First-principles data

transition-state theory on rev-vdW-DF2//r2SCAN+rVV10 (no better than guessing on published processes) predicts that the initial uptake of MoO2Cl2 after the inhibitor acetylacetone (enol) (100 Pa; a full layer wherever it stays) on clean Co(0001) vs. amorphous HfO2 with 6.7 OH/nm² (precursor pressure of 10 Pa) (remark: this method missed its lab check on sticking probabilities; first steps on ideal surfaces, not a film's selectivity; one patch of a glass that a learned potential made; the limits are for a further step that takes 1 s or no time; this approach missed its lab check on selectivity; uptake on Co(0001) is rough; uptake on HfO2 is rough) has a lower limit of log10 of the uptake-rate ratio Co(0001)/HfO2 at 250 °C of -3.9 and an upper bound on log10 of the uptake-rate ratio, Co(0001) to HfO2, at 250 °C of 3.6.